{"compound": "gas-phase reaction ZnCl(SH) → ZnCl + SH", "method": "CCSD(T)//PBE0-D3(BJ)", "remark": "not checked against measurements", "bond dissociation enthalpy at 298 K [kJ/mol]": 354.3}
{"compound": "gas-phase reaction Ta(NEt2)5 → Ta(NEt2)4 + NEt2", "method": "ωB97M-V//PBE0-D3(BJ)", "remark": "not checked against measurements", "bond dissociation enthalpy at 298 K [kJ/mol]": 257.1, "ΔG_rxn at 298 K and 1 bar [kJ/mol]": 180, "ΔG_rxn at 500 K and 1 bar [kJ/mol]": 131, "ΔG_rxn at 700 K and 1 bar [kJ/mol]": 84}